{"compound": "CuPt-ordered AsIn2P", "system": "-0.5% uniaxial strain along [0001]", "method": "GFN1-xTB (tight binding)", "softest optical mode frequency at q = 0 (negative if unstable) [cm^-1]": 27.96}
{"compound": "MgO2Zn", "space_group": "P3m1", "method": "MACE-MPA-0 (machine-learned potential)", "bulk modulus K [GPa]": 126}
{"compound": "Br10K3ORe2", "space_group": "I4/mmm", "method": "PBE", "total magnetic moment per atom [μB per atom]": 0.17}
{"compound": "Pt3Se10Ti2", "space_group": "P-3m1", "method": "GFN1-xTB (tight binding)", "V/N [A^3/atom]": 18.7}